Calculations on an O atom (bonded to 3 Ga; 3.80 Å from the defect) at an O vacancy with one H 2.2 Å away (charge -1; as H on metal; the missing O was bonded to 3 Ga; the metals nearest to the vacant site are Ga at 1.5 Å, Ga at 1.6 Å, Ga at 2.2 Å, In at 3.2 Å and Ga at 3.4 Å) in a-In-Ga-O (cation ratio In:Ga = 1:5) with r²SCAN (remark: not checked against measurements; a learned potential made the glass; metals trap two of the electrons, and in HSE06 such forms are almost never as stable as charge +1; without the cell's charged background, about 0.2 eV higher per unit of positive charge; with the core hole its sign may differ) yield an initial-state ΔBE(O 1s) vs. the O mean in the defect-free film of -0.34 eV and an O 1s BE shift (initial state only, same atom, defective minus pristine) of 0.01 eV.
Calculations on the C_O–Li_i center in alpha-quartz O2Si (total spin moment of 1 μB in the +2 charge state and 2 μB in the +1 charge state, with a metastable structure in the +2 charge state) with HISS (remark: one charge is never the lowest (negative U); it has rearranged away from the named sites; the pair isn't bound at some charges; one vibration describes it poorly; such values missed their lab check) yield a Huang–Rhys factor for lattice relaxation after the charge-state change +1 → +2, evaluated in charge state +2 of 55, an effective vibrational quantum ħΩ at charge +2 along the generalized coordinate Q between charge states +2 and +1 of 27 meV, a Huang–Rhys factor for lattice relaxation after the charge-state change +2 → +1, evaluated in charge state +1 of 29, an effective vibrational quantum ħΩ at charge +1 along the generalized coordinate Q between charge states +2 and +1 of 31 meV and an emission FWHM at 0 K for electron capture in charge state +2 of 0.54 eV.
With HSE06 on r2SCAN+rVV10 geometries, we obtain for the polar Pca2₁ phase of HfO2 with 6.25 cat.% Nd and compensating vacancies on 1.56% of O sites (0% biaxially strained (111) film, disorder represented by a single Hf30Nd2O63 SQS, concerted polarization flip, polar and spacer layers exchanging roles) (remark: not checked against measurements) a ferroelectric switching barrier of 62.6 meV per formula unit.
Calculations on the Al-Al pair (Al on Si's site) in NiSi (Pnma) (MnP type structure, 96-site supercell, 2.98 Å apart, on lattice sites 3.16 Å apart, sharing 2 host neighbours) with r²SCAN yield an off-centre shift of aluminum relative to its lattice site of 0.13 Å.
With GGA-PBEsol, we obtain for wurtzite Zn0.67Mg0.33O with Si on 2.08% of the cation sites and compensating vacancies on 2.08% of the cation sites (stress-free, one quasi-random Zn30Mg16SiO48 cell, uniform polarization reversal through the layered hexagonal structure) (remark: not checked against measurements) a ferroelectric switching barrier of 50.4 meV per formula unit, a reaction energy of polarization switching, E_final − E_initial, without dopant rearrangement of 1.2 meV per formula unit and a ½ΔP on switching, c-axis component of 82.0 μC/cm².
Calculations on bismuth diffusing by the vacancy mechanism in HfN (Fm-3m, no. 225) (on the Hf sublattice, in a pair with one Hf vacancy) with PBEsol on r2SCAN geometries (remark: not checked against measurements; activation energies built on it missed their lab check) yield a migration energy for three-dimensional diffusion of 4.83 eV and an energy of the highest solute–vacancy exchange transition state above the lowest-energy solute–vacancy pair of 2.11 eV.
Calculations on a free-standing (110) film of 6 cation layers cut from rutile (P42/mnm) TiO2 (2×1 cell, bare, doped with 2 Sm for Ti and 1 O vacancy per 38 Å² cell, dopants in the middle layers) with PBEsol on r2SCAN+rVV10 geometries (remark: not checked against measurements) yield a solution energy (taking up bixbyite Sm2O3 and giving off rutile TiO2) of 0.571 eV per Sm and a magnitude of the doping-induced change in the vacuum-level step of 0.45 eV.
With r2SCAN+rVV10//rev-vdW-DF2, we obtain for the reaction 2 Ni(EtCp)2(g) + 3 Al(CH3)3(g) + 5/2 H2(g) → Ni2Al3(s) + 4 cyclo[C(CHCH3)CHCHCHCH](g) + 9 CH4(g) (remark: this method missed its lab check, putting depositions too far uphill) a ΔE_el for the reaction of -5.56 eV, a ΔG_rxn (200 °C, each gas at 1 bar) of -8.11 eV, a ΔG_rxn (300 °C, each gas at 1 bar) of -8.68 eV and a ΔG_rxn (400 °C, each gas at 1 bar) of -9.22 eV.
With PBEsol on rescaled r2SCAN geometries, we obtain for an additional H atom in a-W4N (not ZPE-corrected, mean across cells) (remark: not checked against measurements; a learned potential made the glass) an energy of solution per solute atom at the most favorable site with respect to gas-phase H2 of -0.38 eV.
Calculations on an O vacancy with added F near the interface of SiO2 on Si0.75Ge0.25(110) strained to Si (0.3 Å into the amorphous SiO2 from interface 1) with TASK (remark: one site in one model; shallow levels aren't counted) yield a lowest-energy charge state with the Fermi level at the Si0.75Ge0.25 valence band edge of 1 e and a stable charge q at the Si0.75Ge0.25 conduction-band edge Fermi level position of -1 e.
Calculations on the Si_In–V_In center in cubic In2O3 (charge -2, C1 symmetry, local vibrational mode: the 3rd highest of 4) with r²SCAN (remark: its lab check passed, but had no case like this) yield a harmonic vibrational frequency of 816 1/cm and a wavenumber ν̃ in the harmonic approximation (Si-30 replacing Si-28 on the defect's Si site) of 806 1/cm.
Calculations on the aqueous-phase reaction between H2O2 and SiCl(OH)2(NHSiH3) forming SiH3(NH2) and SiCl(OH)2(OOH) (solutes in molecular (undissociated) form, 1 M in pure water, implicit solvation only) with ωB97M-V/SMD//B3LYP-D4 (remark: checked against only a few measurements) yield a Δ_rG(25 °C) of -5.3 kJ mol⁻¹ and an electronic reaction energy ΔE of -1.3 kJ mol⁻¹.
With PBEsol on HSE06 geometries, we obtain for B on Si's site next to interstitial Ni in diamond cubic Si (Fd-3m) (charge 0, spin 1/2, about Cs symmetry, nucleus: Si with 4 Si at 2.36 to 2.38 Å, 2.93 Å from the atom with the most spin, mean of 2 alike) (remark: another electronic state than HSE06's; the isotropic part lacks core polarization) a Si-29 contact hyperfine constant of 0.42 MHz and an anisotropic HF interaction constant b for ²⁹Si (defined by A∥ = a + 2b) of 0.44 MHz.
Calculations on CH3CHCHCH2/Rh(100) with rev-vdW-DF2 (remark: this method missed its lab check) yield an E_f (vs. CH4(g), H2(g)) of 1.96 eV.
Calculations on P_O in zircon (O4SiZr) with r2SCAN with HSE06 band edges (remark: an unsure finite-size correction; the host's gap may be too narrow; this method missed its lab check) yield a (+7/+5) CTL above the VBM of 1.56 eV, a (+7/+5) CTL below the CBM of 4.89 eV, a (+5/+3) CTL above the VBM of 2.56 eV, a (+5/+3) CTL below the CBM of 3.89 eV, a (+3/+1) CTL above the VBM of 2.81 eV and a (+3/+1) CTL below the CBM of 3.64 eV.
Calculations on an O atom (bonded to 1 In and 3 Ga; 3.08 Å from the defect) at an O vacancy (charge 0; the missing O was bonded to 2 In and 1 Ga; nearest metals Ga at 1.5 Å, In at 1.8 Å, In at 2.3 Å, Ga at 3.4 Å and Ga at 3.4 Å) in a-In-Ga-O (cation ratio In:Ga = 1:2) with LAK on r2SCAN geometries (remark: such values missed their lab check; a learned potential made the glass) yield a NQCC C_Q for ¹⁷O of 2.98 MHz.
With PBEsol on HSE06 geometries, we obtain for the Zn_Al–Zr_Al center in sapphire (Al2O3) (charge +1, spin 1/2, about C1 symmetry, nucleus: O with 4 Al at 1.88 to 2.04 Å, 2.42 Å from the atom with the most spin) an a_iso(¹⁷O) of -16.2 MHz, an axial component of the ¹⁷O hyperfine tensor, (A∥ − A_iso)/2 of -31.2 MHz, an oxygen-17 quadrupole coupling constant (QCC) of -1.48 MHz and an integrated spin magnetization in the atom's Voronoi volume of 0.194 electrons.
Calculations on Mg at the (114)[1-10] Σ9 STGB of fcc Cu (on Cu sites, solute coverage 3.69 atoms/nm²) with r²SCAN (remark: a lower structure may exist) yield a smallest distance between two Mg atoms of 2.53 Å, a d_min(Mg-Cu) of 2.63 Å, a net Bader charge of the Mg solute atom of 1.52 e and a normal expansion relative to the clean grain boundary of 0.18 Å.
Calculations on the reaction SiH3N(CH3)2* → N(CH3)2* + SiH3* on Ni-terminated δ-Ni2Si(100) (axes b < a < c) precovered with 5.7 Cl per nm² (supercell area of 1.05 nm²) with r2SCAN+rVV10//rev-vdW-DF2 (remark: the same calculation in rev-vdW-DF2 missed its lab check on clean surfaces' barriers; the layer rearranges into a higher form than its reference, and a lower one may exist; it may split as it lands) yield a barrier height from the adsorbed reactant to the transition state of 0.70 eV.
With HISS + one-dimensional multiphonon theory with HSE06 coupling, we obtain for N_i in ordered Hf0.5Zr0.5O2 (Pc, no. 7) (total spin moment of 0 μB in the +3 charge state and 1 μB in the +2 charge state, with a metastable structure in the +3 charge state) (remark: the host also self-traps holes; such values missed their lab check badly, and real capture can be far faster) a direct multiphonon hole capture cross-section at 300 K, charge state +2 of 2.4e-18 cm².
With r2SCAN+rVV10//rev-vdW-DF2, we obtain for the reaction cyclo[CH2CH2CHCHCH]* → CpH* + H* on Al/Cu-terminated θ-CuAl2(101) (remark: not checked against measurements) a ΔE_rxn (species adsorbed separately) of 0.22 eV.
Calculations on Bi_B in c-BN with r2SCAN with HSE06 band edges (remark: spin-orbit coupling matters here, and is left out; not converged with the cell's size; an unsure finite-size correction; the host's gap may be too narrow) yield a (+2/+1) CTL above the VBM of 2.65 eV and a (+2/+1) CTL below the CBM of 3.14 eV.
Calculations on a Zn atom (bonded to 4 O; 3.09 Å from the defect) at two interstitial H from a split H2 (charge 0; as one H on metal and a hydroxyl; the metals nearest to either H are Zn at 1.7 Å, Zn at 1.8 Å, Zn at 2.2 Å, In at 2.6 Å and In at 2.8 Å) in amorphous indium gallium zinc oxide with an atomic ratio of In:Ga:Zn = 2:1:3 with r²SCAN (remark: not checked against measurements; a learned potential made the glass; with the core hole its sign may differ) yield an initial-state ΔBE(Zn 1s) vs. the Zn mean in the defect-free film of 0.02 eV and a Zn 1s BE shift (initial state only, same atom, defective minus pristine) of 0.01 eV.
With ωB97M-V/SMD//B3LYP-D4, we obtain for the aqueous cleavage of the Ge-O bond of GeH(SiH3)2-OH (a cluster model of SiGe) by acid hydrolysis with H3O⁺ (3 further explicit waters, etchant at 1 mol/L, associative path) (remark: this method missed its lab check; the change with temperature is unreliable) a Δ‡G at 80 °C (greatest increase from the reactants or any preceding local minimum) of 32.4 kJ mol⁻¹, a log10 k (Eyring, per bond, k in s⁻¹, 80 °C, 1 M etchant) of 8.1, a Δ‡G at 160 °C (greatest increase from the reactants or any preceding local minimum) of 45.7 kJ mol⁻¹ and a log10 k (Eyring, per bond, k in s⁻¹, 160 °C, 1 M etchant) of 7.4.
With r2SCAN on HSE06 geometries, we obtain for Mo on Zr's site in monoclinic ZrO2 (P21/c) (charge +1, spin 1/2, about C1 symmetry, nucleus: Zr with 7 O at 2.03 to 2.28 Å, 3.32 Å from the atom with the most spin) (remark: not checked against measurements) a ⁹¹Zr quadrupole coupling constant C_Q of -25.2 MHz.
With r2SCAN on HSE06 geometries, we obtain for the Si_Ga–Ti_Ga center in β-Ga2O3 (charge +1, spin 1/2, on the Ga site with 4 O at a mean 1.84 Å and the Ga site with 6 O at a mean 2.00 Å, about Cs symmetry, nucleus: Ga with 4 O at 1.82 to 1.86 Å, 3.3 Å from the atom with the most spin, mean of 2 alike) (remark: rough, as it's sensitive to the k-mesh; the isotropic part lacks core polarization; in a test radical the isotropic part was over 25% off the all-electron value) a Fermi contact term for ⁶⁹Ga of 47.2 MHz and a ⁶⁹Ga anisotropic hyperfine parameter b (A∥ = a + 2b) of 1.33 MHz.
Calculations on an ordered monolayer of the carboxylic acid C12H24O3 (R-COOH → RCOO* + ½ H2, R = 11-hydroxyundecyl) on bare Mo(110) (4.77 molecules per nm², 1 per cell) with r2SCAN+rVV10 on rev-vdW-DF2 geometries (remark: this kind of calculation missed its lab check; such changes were mostly too negative; a carboxylate has bent over, and binds through its carbon too) yield a work function difference (coated minus uncoated) of -0.35 eV.
With RPBE//rev-vdW-DF2, we obtain for the reaction Ni(iPr-amd)2* → Ni(CH3CH(CH3)NC(CH3)NC(CH3)CH3)(iPr-amd)* + H* on Al/Ni-terminated NiAl(110) precovered with 12.2 Al per nm² (1.64 nm² cell, iPr-amd: N,N'-diisopropylacetamidinate) (remark: the surface itself rearranges) a barrier height from the adsorbed reactant to the transition state of 0.96 eV and a transition-state energy relative to the gas-phase reactant of 0.31 eV.
Calculations on (10-10) cleavage through a layer of substitutional S on N sites in AlN (P63mc, no. 186) (wurtzite-type, 1 S per 4 planar primitive cells (1.62 at./nm²), electrically neutral cell, fracture through the 1.79 Å gap between atomic planes, Al and N in the outermost layer of each face) with PBEsol on rescaled r2SCAN geometries (remark: not checked against measurements; may depend on the slab's thickness) yield a change in relaxed ideal work of fracture per S atom (energy at the new surface minus that in the bulk, negative if embrittling) of -4.06 eV, a relative shift of the relaxed separation work from the pure-crystal value of -22.3 % and a relaxed cleavage energy (sum over both faces) of 3.64 J m-2.
Calculations on SiH2(GeH3)–GeH3 + H2O (aqueous Si–Ge cleavage, SiGe cluster model) (direct reaction in pure water with 4 more waters included explicitly, no intermediate adduct) with ωB97M-V/SMD//B3LYP-D4 (remark: this method missed its lab check; ωB97M-V's barriers for Ge and SiGe are far above those from measured etch rates) yield a Δ‡G at 25 °C (greatest increase from the reactants or any preceding local minimum) of 119.2 kJ mol⁻¹ and a per-bond log10 TST rate (rate in s⁻¹) in water alone at T = 25 °C of -8.1.
With r2SCAN+rVV10, we obtain for a 3-atom Mg cluster on TiN(111) capped by 1 ML NH occupying the N sites of the following layer (putative global minimum, unreacted with the surface) (remark: this method missed its lab check; an idealized termination) a cluster binding energy per atom vs. separated adatoms on the surface (positive = bound) of 0.06 eV, a reaction energy for cluster(N) → cluster(N−1) + isolated adatom, all adsorbed of 0.09 eV, a formation energy per atom with respect to bulk metal of 0.09 eV and a mean adsorption energy per atom relative to free atoms (positive = exothermic) of 1.73 eV.
Calculations on Y_La in hexagonal La2O3 (charge +1, spin 1/2, about C1 symmetry, nucleus: La with 7 O at 2.33 to 2.80 Å, 2.8 Å from the atom with the most spin) with PBEsol on HSE06 geometries (remark: the isotropic part lacks core polarization) yield a ¹³⁹La isotropic hyperfine coupling constant of -9.80 MHz and a ¹³⁹La dipolar hyperfine term A_dip (A∥ = A_iso + 2A_dip) of -0.71 MHz.